## otherwise H-passivated Si(001)-2×1 surface, reaction GeH4(g) → GeH3* + H* (dissociative adsorption) at neighbouring atoms of two dimers in one row (bare Si and bare Si), A = 2.36 nm² per surface cell
rev-vdW-DF2//r2SCAN+rVV10 results
remark: not checked against measurements
E_ads of the unreacted molecule (negative = bound): -0.37 eV
ΔE_rxn from the separated reactants to the product: -2.59 eV

## α-cristobalite SiO₂(101) surface with a coverage of 4.9 F/nm², etch step (*O)2SiF2 + FNO(g) → (*O)SiF3 + *ONO (FNO breaking the Si-O back bond; once the site has reacted with 1 HF), simulation cell of 1.63 nm²
HSE06-D3(BJ)//r2SCAN+rVV10 with a ωB97M-V cluster correction results
remark: not checked against measurements
adsorption energy ΔE_ads of the unreacted species (more negative = more strongly bound): -0.15 eV
reaction energy ΔEr (product relative to isolated reactants): -0.04 eV